DFT results

Formula	Symmetry	Theory	Calculated E<sub>g</sub>,dir − E<sub>g</sub> (G0W0, no excitonic effects) [eV]
Mg<sub>3</sub>TeO<sub>6</sub>	R-3	G0W0 from r2SCAN	0.24
Ba<sub>6</sub>CeO<sub>8</sub>	Fm-3m	G0W0 from r2SCAN	0.00
TlBC<sub>4</sub>N<sub>4</sub>	I4<sub>1</sub>/a	G0W0 from r2SCAN	0.01
KRe2O4F7	P2/c	G0W0 from r2SCAN	0.00